Simulation summary

* reaction cyclo[C(CH(CH3)2)CHCH2C(CH3)CHCH]* → cymene* + H* on Ru(10-11), cymene: p-cymene: harmonic transition-state theory on r²SCAN+rVV10//rev-vdW-DF2 (remark: the same calculation in rev-vdW-DF2 missed its lab check on barriers; the saddle is mainly another motion than the bond's breaking) 200 °C forward rate constant, log10(k/s⁻¹) 8.9, 300 °C forward rate constant, log10(k/s⁻¹) 9.6, 400 °C forward rate constant, log10(k/s⁻¹) 10.1, log10(k_rev/s⁻¹) at 300 °C, per site at unit coverages 0.5
* loss of one H atom from adsorbed CH3CH2C(O)CHCHCCH to the Mo(110) surface, leaving CH3CHC(O)CHCHCCH* and H*: harmonic transition-state theory on RPBE//rev-vdW-DF2 200 °C forward rate constant, log10(k/s⁻¹) 6.7, 300 °C forward rate constant, log10(k/s⁻¹) 7.8, 400 °C forward rate constant, log10(k/s⁻¹) 8.5, log10(k_rev/s⁻¹) at 300 °C, per site at unit coverages 6.0, base-10 logarithm of the reactive sticking coefficient at 300 °C 0.0
* I atom transfer from adsorbed AlI3 to the Al-terminated θ-CuAl2(001) surface, leaving AlI2*: harmonic transition-state theory on r²SCAN+rVV10//rev-vdW-DF2 (remark: the same calculation in rev-vdW-DF2 missed its lab check on barriers; an earlier saddle may be higher; no saddle was found on the path) 200 °C forward rate constant, log10(k/s⁻¹) 11.6, 300 °C forward rate constant, log10(k/s⁻¹) 12.1, 400 °C forward rate constant, log10(k/s⁻¹) 12.4, log10(k_rev/s⁻¹) at 300 °C, per site at unit coverages 9.6, base-10 logarithm of the reactive sticking coefficient at 300 °C 0.0
* C2H6(ads) → 2 CH3(ads) on Al3Ti(110) with Al termination: harmonic transition-state theory on optB88-vdW//rev-vdW-DF2 (remark: the same calculation in rev-vdW-DF2 missed its lab check on barriers) 200 °C forward rate constant, log10(k/s⁻¹) -15.5, 300 °C forward rate constant, log10(k/s⁻¹) -10.7, 400 °C forward rate constant, log10(k/s⁻¹) -7.4, log10(k_rev/s⁻¹) at 300 °C, per site at unit coverages -8.0, base-10 logarithm of the reactive sticking coefficient at 300 °C -22.4
* the reaction AlH3(N(CH3)3)* → AlH2(N(CH3)3)* + H* on Ir(111) precovered with 11.6 Al per nm², 1.03 nm² cell: harmonic transition-state theory on rev-vdW-DF2 (remark: this method missed its lab check on clean surfaces' barriers; the surface itself rearranges; an adsorbed state may be short-lived; the search may have missed a lower arrangement of the layer; no saddle, as the path falls straight to the products; may be too fast, as any rise to the separated fragments isn't counted) 200 °C forward rate constant, log10(k/s⁻¹) 12.9, 300 °C forward rate constant, log10(k/s⁻¹) 12.9, 400 °C forward rate constant, log10(k/s⁻¹) 12.9
* the reaction (CH3)3CN* → CH3C(CH2)(CH3)N* + H* on Si-terminated tetragonal MoSi2(112): harmonic transition-state theory on optB88-vdW//rev-vdW-DF2 (remark: the same calculation in rev-vdW-DF2 missed its lab check on barriers) 200 °C forward rate constant, log10(k/s⁻¹) -6.0, 300 °C forward rate constant, log10(k/s⁻¹) -2.7, 400 °C forward rate constant, log10(k/s⁻¹) -0.4
* SiCl2(CH3)2* fragmentation step giving SiCl2CH3* + CH3* on an W(110) slab: harmonic transition-state theory on optB88-vdW//rev-vdW-DF2 (remark: the same calculation in rev-vdW-DF2 missed its lab check on barriers; a lower path, on which other bonds change too, may exist) 200 °C forward rate constant, log10(k/s⁻¹) 2.2, 300 °C forward rate constant, log10(k/s⁻¹) 3.8, 400 °C forward rate constant, log10(k/s⁻¹) 5.0, log10(k_rev/s⁻¹) at 300 °C, per site at unit coverages -8.1, base-10 logarithm of the reactive sticking coefficient at 300 °C -6.4
* HCOOH* fragmentation step giving HCO* + OH* on an Rh(211) slab: harmonic transition-state theory on optB88-vdW//rev-vdW-DF2 (remark: the same calculation in rev-vdW-DF2 missed its lab check on barriers) 200 °C forward rate constant, log10(k/s⁻¹) 5.5, 300 °C forward rate constant, log10(k/s⁻¹) 6.6, 400 °C forward rate constant, log10(k/s⁻¹) 7.3, log10(k_rev/s⁻¹) at 300 °C, per site at unit coverages 3.0, base-10 logarithm of the reactive sticking coefficient at 300 °C -1.0
* elementary step MoO2NCl* → MoO2Cl* + N* over Mo/N-terminated β-Mo2N(001): harmonic transition-state theory on RPBE//rev-vdW-DF2 200 °C forward rate constant, log10(k/s⁻¹) 5.1, 300 °C forward rate constant, log10(k/s⁻¹) 6.5, 400 °C forward rate constant, log10(k/s⁻¹) 7.5, log10(k_rev/s⁻¹) at 300 °C, per site at unit coverages 3.7
* reaction IrCp(CO)* → Ir(Cp)* + CO* on Al/Ir-terminated IrAl(110): harmonic transition-state theory on optB88-vdW//rev-vdW-DF2 (remark: the same calculation in rev-vdW-DF2 missed its lab check on barriers) 200 °C forward rate constant, log10(k/s⁻¹) 11.2, 300 °C forward rate constant, log10(k/s⁻¹) 11.5, 400 °C forward rate constant, log10(k/s⁻¹) 11.6, log10(k_rev/s⁻¹) at 300 °C, per site at unit coverages 7.8
* CH3O(ads) → CH3(ads) + O(ads) on Si-terminated NbSi2(10-12): harmonic transition-state theory on rev-vdW-DF2 (remark: this method missed its lab check on barriers; a structure isn't fully relaxed; the surface itself rearranges) 200 °C forward rate constant, log10(k/s⁻¹) -0.2, 300 °C forward rate constant, log10(k/s⁻¹) 2.3, 400 °C forward rate constant, log10(k/s⁻¹) 4.0
* decomposition CH2OH* → CHOH* + H* over Al-terminated γ-TiAl(110): harmonic transition-state theory on optB88-vdW//rev-vdW-DF2 (remark: the same calculation in rev-vdW-DF2 missed its lab check on barriers) 200 °C forward rate constant, log10(k/s⁻¹) 4.2, 300 °C forward rate constant, log10(k/s⁻¹) 5.7, 400 °C forward rate constant, log10(k/s⁻¹) 6.8, log10(k_rev/s⁻¹) at 300 °C, per site at unit coverages 4.4
* CH3NH2(ads) → CH3NH(ads) + H(ads) on Si-terminated NiSi2(111): harmonic transition-state theory on RPBE//rev-vdW-DF2 200 °C forward rate constant, log10(k/s⁻¹) 3.9, 300 °C forward rate constant, log10(k/s⁻¹) 5.4, 400 °C forward rate constant, log10(k/s⁻¹) 6.5, log10(k_rev/s⁻¹) at 300 °C, per site at unit coverages 2.2, base-10 logarithm of the reactive sticking coefficient at 300 °C -7.5
* reaction Ni(tmeda)* → Ni(CH3N(CH3)CH2CHN(CH3)CH3)* + H* on Ni(111), tmeda: tetramethylethylenediamine: harmonic transition-state theory on RPBE//rev-vdW-DF2 (remark: the barrier may be too low, as DFT didn't follow the whole path) 200 °C forward rate constant, log10(k/s⁻¹) 0.9, 300 °C forward rate constant, log10(k/s⁻¹) 3.2, 400 °C forward rate constant, log10(k/s⁻¹) 4.8, log10(k_rev/s⁻¹) at 300 °C, per site at unit coverages 5.4
* the reaction chd* → cyclo[CCHCH2CH2CHCH]* + H* on Co(0001), chd: 1,3-cyclohexadiene: harmonic transition-state theory on rev-vdW-DF2 (remark: this method missed its lab check on barriers) 200 °C forward rate constant, log10(k/s⁻¹) 7.7, 300 °C forward rate constant, log10(k/s⁻¹) 8.7, 400 °C forward rate constant, log10(k/s⁻¹) 9.4, log10(k_rev/s⁻¹) at 300 °C, per site at unit coverages 9.5, base-10 logarithm of the reactive sticking coefficient at 300 °C 0.0
* splitting of surface-bound SiH2Cl2 into surface-bound SiHCl2 and H on the Co/Si-terminated (100) face of CoSi already carrying 8.5 adsorbed chlorine atoms per square nanometer, simulation cell of 1.17 nm² in the surface plane: harmonic transition-state theory on optB88-vdW//rev-vdW-DF2 (remark: the same calculation in rev-vdW-DF2 missed its lab check on clean surfaces' barriers; the surface itself rearranges; it may split as it lands; getting through the layer probably has a higher barrier) 200 °C forward rate constant, log10(k/s⁻¹) -2.8, 300 °C forward rate constant, log10(k/s⁻¹) -0.3, 400 °C forward rate constant, log10(k/s⁻¹) 1.4
* CH3C(CH2)CH3(ads) → CH3C(CH2)CH2(ads) + H(ads) on Al-terminated RuAl(100): harmonic transition-state theory on rev-vdW-DF2 (remark: this method missed its lab check on barriers) 200 °C forward rate constant, log10(k/s⁻¹) 2.5, 300 °C forward rate constant, log10(k/s⁻¹) 4.3, 400 °C forward rate constant, log10(k/s⁻¹) 5.6, log10(k_rev/s⁻¹) at 300 °C, per site at unit coverages 1.6, base-10 logarithm of the reactive sticking coefficient at 300 °C -5.9
* dissociation of Ta(NH2)Br2* into Ta(NH2)Br* and Br* on N-terminated ε-TaN(10-11): harmonic transition-state theory on r²SCAN+rVV10//rev-vdW-DF2 (remark: the same calculation in rev-vdW-DF2 missed its lab check on barriers) 200 °C forward rate constant, log10(k/s⁻¹) 11.5, 300 °C forward rate constant, log10(k/s⁻¹) 11.6, 400 °C forward rate constant, log10(k/s⁻¹) 11.7, log10(k_rev/s⁻¹) at 300 °C, per site at unit coverages 6.2
* SiCl3I* dissociation to SiCl3* + I* over the Ru/Si-terminated CsCl-type RuSi(110) slab: harmonic transition-state theory on optB88-vdW//rev-vdW-DF2 (remark: the same calculation in rev-vdW-DF2 missed its lab check on barriers) 200 °C forward rate constant, log10(k/s⁻¹) 9.1, 300 °C forward rate constant, log10(k/s⁻¹) 9.7, 400 °C forward rate constant, log10(k/s⁻¹) 10.2, log10(k_rev/s⁻¹) at 300 °C, per site at unit coverages -4.8, base-10 logarithm of the reactive sticking coefficient at 300 °C -0.6
* reaction B2* → 2 B* on Si-terminated C54-TiSi2(111): harmonic transition-state theory on r²SCAN+rVV10//rev-vdW-DF2 (remark: the same calculation in rev-vdW-DF2 missed its lab check on barriers; the saddle has no imaginary mode on a rigid slab; the surface itself rearranges; the barrier may be too low, as DFT didn't follow the whole path) 200 °C forward rate constant, log10(k/s⁻¹) -4.5, 300 °C forward rate constant, log10(k/s⁻¹) -1.5, 400 °C forward rate constant, log10(k/s⁻¹) 0.7
* BH3* + Cl* → BH2* + HCl* on Cu(111): harmonic transition-state theory on r²SCAN+rVV10//rev-vdW-DF2 (remark: the same calculation in rev-vdW-DF2 missed its lab check on barriers) common logarithm of the rate constant of the forward reaction in s⁻¹ per site, at 200 °C and unit coverages -5.7, common logarithm of the rate constant of the forward reaction in s⁻¹ per site, at 300 °C and unit coverages -2.3, common logarithm of the rate constant of the forward reaction in s⁻¹ per site, at 400 °C and unit coverages 0.1, log10(k_rev/s⁻¹) at 300 °C, per site at unit coverages 12.0
* the reaction MoOCl2* → MoOCl* + Cl* on Si-terminated Mo5Si3(110): harmonic transition-state theory on optB88-vdW//rev-vdW-DF2 (remark: the same calculation in rev-vdW-DF2 missed its lab check on barriers; the barrier may be too low, as DFT didn't follow the whole path; the saddle is mainly another motion than the bond's breaking) 200 °C forward rate constant, log10(k/s⁻¹) 5.6, 300 °C forward rate constant, log10(k/s⁻¹) 7.0, 400 °C forward rate constant, log10(k/s⁻¹) 8.1, log10(k_rev/s⁻¹) at 300 °C, per site at unit coverages 5.1
* reaction AlCpCl* → AlCl* + (Cp)* on Al-terminated Al3Ta(110): harmonic transition-state theory on rev-vdW-DF2 (remark: this method missed its lab check on barriers) 200 °C forward rate constant, log10(k/s⁻¹) 5.3, 300 °C forward rate constant, log10(k/s⁻¹) 6.6, 400 °C forward rate constant, log10(k/s⁻¹) 7.6, log10(k_rev/s⁻¹) at 300 °C, per site at unit coverages 10.7